When Ag2CuAl9 [P4/mmm] (+0.8% biaxial strain in the (001) plane) is calculated with r²SCAN, the V/N is 16 Å³ per atom.
When chalcopyrite ZnSiAs2 [I-42d] (-2% biaxial strain in the (100) plane) is calculated with PBEsol+U, the orientationally averaged effective hole mass (harmonic average) is 0.171 m_0, the elastic strain energy is 6.711 meV per atom and the direction-averaged in-plane stress σ_ip (positive for tension) is -2.538 GPa.